1. TaN (tantalum nitride) (P-62m, hexagonal), interstitial Re atom: r²SCAN Bader charge on Re -0.63 e, atomic magnetic moment of rhenium 0 μB, defect relaxation volume 21.4 Å3, shortest rhenium-nitrogen distance 2.15 Å, shortest rhenium-tantalum distance 2.33 Å